First-principles data

According to r2SCAN+rVV10, Pm-3m TiTc(100) on Fm-3m GeTe(100) has a shortest distance across of 2.49 Å and an interface dipole of 0.577 eV.

According to r2SCAN+rVV10, Ti₅Si₃ (101̄0) grown on MgSiN₂ (010) has a shortest distance across of 1.93 Å and an interface dipole of 0.209 eV.

At the r2SCAN+rVV10 level, ScRh₃ (100) grown on BaO (100) shows a shortest distance across of 2.06 Å and an interface dipole of 3.28 eV.

At the r2SCAN+rVV10 level, Zr₂Se (100) grown on CaO (100) shows a shortest distance across of 2.03 Å and an interface dipole of 1.90 eV.

According to r2SCAN+rVV10, CuMnAs (100) grown on Cu₃AsS₄ (010) has a shortest distance across of 2.30 Å and an interface dipole of -0.554 eV.

At the r2SCAN+rVV10 level, CaCN₂ (011̄2) grown on CrSi₂ (101̄0) shows a shortest distance across of 1.91 Å.

According to r2SCAN+rVV10, Au (100) grown on CaS (100) has a shortest distance across of 2.69 Å and an interface dipole of 1.74 eV.

At the r2SCAN+rVV10 level, Pt (100) grown on c-BN (110) shows a shortest distance across of 2.08 Å and an interface dipole of 0.353 eV.

According to r2SCAN+rVV10, CuSe₂ (010) grown on WO₃ (001) has a shortest distance across of 2.45 Å and an interface dipole of -1.39 eV.

At the r2SCAN+rVV10 level, NiSi₂ (111) grown on ZnO (0001)A shows a shortest distance across of 1.66 Å and an interface dipole of 1.17 eV.

According to r2SCAN+rVV10, Sn (100) grown on CaO (100) has a shortest distance across of 2.23 Å and an interface dipole of 1.61 eV.

At the r2SCAN+rVV10 level, C2221 BaNb2O6(021) on P-4m2 Si3Ge(110) [diamond structure (100)] shows a shortest distance across of 1.66 Å and an interface dipole of -1.62 eV.

At the r2SCAN+rVV10 level, PdSi (011) grown on Ba₂SnO₄ (001) shows a shortest distance across of 1.60 Å and an interface dipole of 3.53 eV.

At the r2SCAN+rVV10 level, Ga (001) grown on ZrMo₂O₈ (201̄) shows a shortest distance across of 1.95 Å and an interface dipole of -1.37 eV.

According to r2SCAN+rVV10, WB₂ (0001) grown on GaP (110) has a shortest distance across of 2.43 Å and an interface dipole of 0.298 eV.

According to r2SCAN+rVV10, P63/mmc Co(10-10) on Pnma NdBO3(100) has a shortest distance across of 2.00 Å and an interface dipole of 1.31 eV.